We ran DFT-PBE on C_N in a sheet of BN (1 of 16 replaced) and found that its M_tot per cell is 1 μ_B and its largest atomic spin magnetic moment is 0.284 μ_B.

We ran DFT-PBEsol on Zr_V in K2MnV2O7 [#113] (1 of 4 replaced) and found that its unit-cell edge length a is 8.656 Å, its unit cell dimension c is 5.566 Å, its average nearest-neighbor distance at the 4-coordinate dopant site is 1.961 Å and its lattice volume change on a per-atom basis is 3.734 %.

We ran DFT-PBEsol on the (11-20) surface of InAlAsSb [P3m1] (13.0 Å film) and found that its mean nearest-neighbor separation is 2.546 Å, its vertical distance between the film's topmost and bottommost nuclei is 11.44 Å and its shortest nearest-neighbor distance is 2.413 Å.

We ran revPBE on Ta5NbW6 [#8] (remark: doubtful: it includes the strain energy of another functional's geometry) and found that its alloy formation enthalpy from the Amm2 parent compounds NbW and TaW is -5.091 meV atom⁻¹.

We ran DFT-PBEsol on P_O in CaAg2GeO4 [#121] (1 of 16 replaced) (remark: doubtful) and found that its M_tot per cell is 0.333 μ_B and its largest atomic spin magnetic moment is 0.051 μ_B.

We ran DFT-r2SCAN on KNa2SbS4 [#121] and found that its formation energy from the elements is -1.00 eV/atom.

We ran MEAM (force field) on Co3NiAl4 [#229] and found that its bulk modulus K is 166 GPa.

When Ge_Ta in Ta2O5 [#65] (1-in-12 doping, with +0.8% equibiaxial strain parallel to (001)) is calculated with optB88-vdW (remark: doubtful: it includes the strain energy of another functional's geometry), the substitution energy is 6.82 eV.

When a film with its surfaces parallel to the (100) planes of LiFeAs (~8 Å thick) is calculated with DFT-PBE, the unit-cell edge length a is 3.783 Å, the cell length b is 6.155 Å, the mean nearest-neighbor separation is 2.414 Å and the vertical height h between the lowest and highest atoms is 5.843 Å.

We ran DFT-PBE on the (11-20) surface plane of Cd2SeTe [#156] (slab thickness = 6.8 Å) and found that its CBM depth below vacuum is 3.97 eV.

When Cs2SrV4O12 [#123] is calculated with HSE03, the calculated widest DOS gap near the Fermi level EF is 3.823 eV and the calculated HOMO-LUMO gap is 3.823 eV.

When Si2Ge5C [#111] is calculated with PET-OMat-S (machine-learned potential), the VRH shear modulus G is 53.50 GPa, the Young's modulus E in the Hill approximation is 131.4 GPa, the alloy formation enthalpy from the P-43m parent compounds Si3Ge5 and Ge5C3 is 86.65 meV atom⁻¹, the Poisson's ratio (Hill) is 0.229, the estimated Vickers hardness (empirical correlation) is 8.078 GPa and the polycrystalline P-wave velocity is 5.773 km/s.